First-principles data

InPuCl$_5$ (C2/c) was studied in HSE06, where its calculated band gap equals 1.36 eV.

C$_7$H$_5$FN$_3$S$_4$ (P$\bar{4}$2$_1$m) was studied in r²SCAN+rVV10, where its formation energy relative to the convex hull equals 313 meV per atom, its cohesive energy of the solid equals 4.67 eV/atom and its ρ equals 1.91 g cm⁻³.